DFT results

## BiZn2VO6 (bismuth zinc vanadium oxide) (space group P-1), gap: HSE06, wavelength: 589, thickness: 500
r²SCAN with spin-orbit coupling, by independent particles and with the shift to HSE06's gap, at 589 nm results
refractive index at 589 nm including spin-orbit coupling (for photon energies below the direct gap): 2.22
optical birefringence at λ = 589 nm (spin-orbit interaction included, provided ħω is below the direct bandgap): 0.063